Computed values

Task: estimate the SevenNet-l3i5 (machine-learned potential) result for ordered PbSe₀.₂₅S₀.₂₅Te₀.₅ (I-4).
Answer: lowest optical-branch frequency at the BZ center (negative for an imaginary mode) -43.04 cm-1

Task: estimate the PET-MAD-S 1.6 (machine-learned potential) result for Zr₂GeSb₃ (P-4m2).
Answer: lowest optical-branch frequency at the BZ center (negative for an imaginary mode) 75.25 cm-1

Q: What does PBEsol give for YGa3 (Pm-3m) (on the lattice of YPt3)?
A: The lowest optical-branch frequency at the BZ center (negative for an imaginary mode) is 120.3 cm-1.

Task: estimate the PET-OMAD-S (machine-learned potential) result for ordered BaS₀.₂₅Se₀.₇₅ (Cmmm).
Answer: lowest optical-branch frequency at the BZ center (negative for an imaginary mode) 50.63 cm-1

Q: What does PET-OMat-S (machine-learned potential) give for CaPtPd₂ (P4/mmm)?
A: The lowest optical-branch frequency at the BZ center (negative for an imaginary mode) is 104.8 cm-1.

Q: What does PET-OMat-S+D3(BJ) (machine-learned potential) give for C₅H₁₂Cl₂N₄OZn (P-1) (under 1.5 GPa pressure)?
A: The lowest optical-branch frequency at the BZ center (negative for an imaginary mode) is 53.54 cm-1.

Task: estimate the HISS result for CdCrSi₄O₁₀ (P4/ncc).
Answer: lowest optical-branch frequency at the BZ center (negative for an imaginary mode) 45.22 cm-1

Task: estimate the BEEF-vdW result for MnPtS₄ (C2/m).
Answer: lowest optical-branch frequency at the BZ center (negative for an imaginary mode) 103.7 cm-1

Task: estimate the PBEsol result for YScSb (P4/nmm).
Answer: lowest optical-branch frequency at the BZ center (negative for an imaginary mode) 83.59 cm-1

Q: What does MACE-MPA-0 (machine-learned potential) give for Ti₃Co₂Cu₂ (I4/mmm)?
A: The lowest optical-branch frequency at the BZ center (negative for an imaginary mode) is 102.7 cm-1.

Q: What does MACE-MPA-0 (machine-learned potential) give for SrNiIn (Pnma)?
A: The lowest optical-branch frequency at the BZ center (negative for an imaginary mode) is 56.20 cm-1.

Task: estimate the PET-OMAD-S (machine-learned potential) result for Zn3HgSSe3 (Pm).
Answer: lowest optical-branch frequency at the BZ center (negative for an imaginary mode) 23.79 cm-1

Task: estimate the HSE06 result for HfRuIn5 (P4/mmm).
Answer: lowest optical-branch frequency at the BZ center (negative for an imaginary mode) 79.80 cm-1

Task: estimate the MACE-MPA-0 (machine-learned potential) result for ordered NaIn₀.₅Ga₀.₅Te₂ (Amm2).
Answer: lowest optical-branch frequency at the BZ center (negative for an imaginary mode) 26.19 cm-1

Task: estimate the PET-MAD-S 1.6 (machine-learned potential) result for Mg₂InAl₂ (P2/m).
Answer: lowest optical-branch frequency at the BZ center (negative for an imaginary mode) 67.38 cm-1

Task: estimate the MACE-MPA-0 (machine-learned potential) result for CdVO₃ (I4/mcm).
Answer: lowest optical-branch frequency at the BZ center (negative for an imaginary mode) -320.9 cm-1